crystal & space group & system & functional & remark & result \\
\hline
HfCoPtIn & R3m & - & PBEsol+DMFT & - & largest screened d-shell local moment in the paramagnetic phase 1.284 Bohr magnetons; maximum short-time (τ = 0) d-shell moment 1.682 Bohr magnetons \\
MgCd6HgTe8 & Pm & Bi_Te (site 7 of 8), 1 in 16 & PBEsol+D3 & doubtful: the moment doesn't fit the electron count, so bands are partly filled on this k-mesh & total magnetic moment per cell 0.556 Bohr magnetons; maximum atom-resolved spin moment 0.236 Bohr magnetons \\
PbCl2-type europium(II) chloride & - & neutral Va_Cl (3-fold site), 24-atom cell & HSE06 & doubtful & calculated widest band gap in the vicinity of the Fermi level 1.622 eV \\
Cu2In2Sb(010) & C2/m & 11.5 Å film & HSE06 & - & E_vac − E_F 4.37 eV \\
AuPS2 & Pm & 2D sheet, 1 layer & HSEsol & - & calculated smallest direct gap 1.767 eV \\
ZnN6 & P1 & - & SCAN & - & calculated widest band gap in the vicinity of the Fermi level 4.233 eV; calculated energy separation between the highest filled and lowest empty states 4.233 eV \\
Ge2N2S & Cmc2_1 & - & HSE06 & - & calculated E_g 3.84 eV \\
TaCu5(110) & P4/mmm & 5.7 Å film & EAM (force field) & - & surface energy 1.66 J/m2 \\
Ba2LaRuO6 & P-1 & Rb substituting for Ba, 1 in 6 & HISS & not the ground state; doubtful: differences from other cells or methods may come from unequal k-meshes, smearings or other settings & maximum atom-resolved spin moment 1.978 Bohr magnetons \\
MnGaGe & P4/nmm & Sn substituting for Ga, 1 in 8 & r2SCAN & - & mean density of states in a window of roughly ±0.4 eV centred on E_F 0.441 states/eV per atom; spin polarization near the Fermi level -26.73 %; maximum atom-resolved spin moment 3.442 Bohr magnetons \\
AuInSn & P4_2/mmc & - & r2SCAN & - & lattice parameter along the a axis 4.683 angstrom; unit-cell parameter c 6.683 angstrom \\
In5GaSe3S3 & P3m1 & Te substituting for Se (site 3 of 3), 16.7% Te & HSE06+D3 & - & calculated widest band gap in the vicinity of the Fermi level 0.619 eV; calculated energy separation between the highest filled and lowest empty states 0.619 eV \\
In3Se4 & R-3m & - & PBEsol+D3(BJ) & - & mean density of states in a window of roughly ±0.2 eV centred on E_F 0.168 states/eV per atom \\
H6AlO4I & C2/c & Te_I, 1 in 4 & PET-OMat-S (machine-learned potential) & - & energy of substitution 2.04 eV \\
Hf5Mn4Ga & P4/mmm & - & HISS & - & mean density of states in a window of roughly ±0.2 eV centred on E_F 0.378 states/eV per atom; spin polarization near the Fermi level -23.66 %; maximum atom-resolved spin moment 4.234 Bohr magnetons \\
Sn2HfF8 & C2/m & - & rVV10 & doubtful & m_e* 1.05 m0 \\
double perovskite Sr2YSbO6 & - & - & HISS+SOC & - & calculated smallest direct gap 6.954 eV \\
RuIr & P-3m1 & (10-10) surface, 9.4 Å film & WC & - & mean density of states in a window of roughly ±0.2 eV centred on E_F 1.360 states/eV per atom \\
CsRbIn2O2 & Cm & - & HSE03+SOC & - & m_e* 0.46 m0 \\
β-diniobium carbide & - & La_Nb, 16.7% La & LAK & - & mean density of states in a window of roughly ±0.4 eV centred on E_F 0.574 states/eV per atom \\
In2GaB7N10 & P1 & - & PET-OMat-S (machine-learned potential) & - & heat of formation -0.53 eV/atom \\
Cu4Si2SeS5 & Cm & - & N12 & doubtful: it includes the strain energy of another functional's geometry & heat of formation -0.40 eV/atom \\
potassium magnesium chloride & P4/mbm & Te_Cl (4-fold site), 1 in 24 & r2SCAN+D3(BJ) & - & calculated widest band gap in the vicinity of the Fermi level 2.933 eV; calculated energy separation between the highest filled and lowest empty states 0.823 eV \\
Heusler FeCo2Ga & - & - & PBEsol & - & mean density of states in a window of roughly ±0.4 eV centred on E_F 0.486 states/eV per atom; spin polarization near the Fermi level -7.69 %; maximum atom-resolved spin moment 2.718 Bohr magnetons \\